First-principles data

Calculations on β-Si3N4(0001) (6.0 NH2 nm⁻², 6.0 NH nm⁻²) covered with 2.7 nm⁻² of adsorbed HCl (1.50 nm² cell) with r2SCAN+rVV10 (remark: from a provisional projection) yield a H-N ICOHP (avg.), added H attached to 1 N of -8.29 eV and a mean H-N bond order (ICOBI) for added H bonded to 1 N of 0.77.